crystal	space group	functional	wavelength of the reflectance dip [nm]	reflectance at the dip minimum [%]
SrZn4Ga3	No. 123	DFT-r2SCAN	580	50
Ba2Pd3In	No. 166	DFT-r2SCAN	630	45
NaHg6In	No. 65	DFT-r2SCAN	580	58
Ca3MgAl8	No. 160	DFT-r2SCAN	570	59
Sc2PTe2	No. 166	r²SCAN+rVV10	580	26
BiTeS	No. 12	r²SCAN+rVV10	560	40
La2YPt4Ge3	No. 115	DFT-r2SCAN	550	39
Y2Au3Ga4Al	P-4m2	DFT-r2SCAN	420	48